| formula | space group | system | functional | remark | formation enthalpy [eV atom⁻¹] | experimental value |
|---|---|---|---|---|---|---|
| S5Se3SnTiZr2 | - | sheet | SevenNet-0 (machine-learned potential) | - | -1.1 | - |
| S3Se4TeW4 | #6 | - | PET-OMAD-S (machine-learned potential) | doubtful: it includes the strain energy of another functional's geometry | -0.6 | - |
| AsGa5Sb4 | #82 | - | MACE-MPA-0 (machine-learned potential) | - | -0.2 | - |
| zirconium scandium nitride Zr2ScN3 | #71 | - | DFT (PBEsol) | - | -2.0 | - |
| S2SeTe3Zn6 | #157 | - | DFT (PBE) | - | -0.6 | - |
| Sb4SeTe5 | #12 | sheet, thickness 1 layer | DFT-LDA | doubtful: it includes the strain energy of another functional's geometry | -0.1 | - |
| tungsten molybdenum vanadium sulfide WMo2VS8 | #25 | - | vdW-DF-C09 | - | -1.2 | - |
| pyrite-type As2Pd | - | - | DFT-LDA | - | -0.4 | - |
| Ge3Si2Sn | #119 | - | PET-OMat-S (machine-learned potential) | - | 0.1 | - |
| zirconium tantalum carbide ZrTa7C8 | #10 | - | DFT (r2SCAN) | - | -0.8 | - |
| GeMgO3 | #12 | - | DFT (PBEsol) | - | -2.2 | GeMgO3 (phase not stated): formation enthalpy -1208.3 kJ/mol (298 K) |
| Ag2O3 | Fdd2 | - | MACE-MPA-0+D3(BJ) (machine-learned potential) | - | -0.1 | formation enthalpy 33.9 kJ/mol (298 K) |
| hafnium niobium oxide HfNb3O8 | #21 | - | SevenNet-0 (machine-learned potential) | - | -2.7 | - |
| GeSi2N4 | I-42d | - | SevenNet-l3i5 (machine-learned potential) | - | -0.7 | - |
| scotlandite (O3PbS) | - | - | DFT (PBE) | - | -1.3 | O3PbS (phase not stated): formation enthalpy -669.9 kJ/mol, or -1.389 eV/atom (298 K) |
| molybdenum tungsten oxide Mo2WO9 | #65 | - | DFT (r2SCAN) | - | -2.1 | - |
| Al2Ga4P3Sb3 | #8 | - | MACE-MPA-0 (machine-learned potential) | - | -0.3 | - |
| HfCoNiSi2 | I-4m2 | - | DFT (PBE) | - | -0.7 | - |
| titanium tantalum aluminum carbide Ti5TaAl2C4 | #156 | - | DFT (PBEsol) | - | -0.8 | - |
| Mo2SSe3 | #8 | sheet, thickness 1 layer | PBE+D3(BJ) | - | -0.7 | - |
| scandium zinc indium oxide ScZnInO4 | #160 | - | DFT (PBE) | doubtful: it includes the strain energy of another functional's geometry | -2.2 | - |
| niobium molybdenum nitride NbMoN2 | #25 | - | PET-OMAD-S (machine-learned potential) | - | -1.0 | - |
| wulfenite (MoO4Pb) | #88 | - | DFT (r2SCAN) | doubtful: it includes the strain energy of another functional's geometry | -2.0 | formation enthalpy -249.9 kcal/mol (298 K) |
| BCa2Si3 | #155 | - | PET-MAD-S 1.6 (machine-learned potential) | - | -0.3 | - |
| CMo2N3Ti2 | #44 | - | DFT-LDA | doubtful: it includes the strain energy of another functional's geometry | -1.2 | - |
| Ti-Ru-Ni-Al compound TiRuNiAl | #99 | - | DFT (PBEsol) | - | -0.7 | - |
| Co-Cu-In-Al compound Co2Cu2In3Al3 | #6 | - | LAK | doubtful: it includes the strain energy of another functional's geometry | 0.0 | - |
| Ag2AsPbSr2 | #187 | - | revPBE+D3(BJ) | doubtful: it includes the strain energy of another functional's geometry | -0.5 | - |
| barium strontium copper oxide BaSrCuO3 | #44 | - | DFT (PBEsol) | - | -2.1 | - |
| Al4Ga2InO12Y | #146 | - | DFT-LDA | doubtful: it includes the strain energy of another functional's geometry | -2.8 | - |
| Ba3O5Si | #140 | - | DFT (PBE) | - | -2.9 | - |
| titanium iridium silicide Ti3IrSi4 | #6 | - | DFT (PBEsol) | - | -0.7 | - |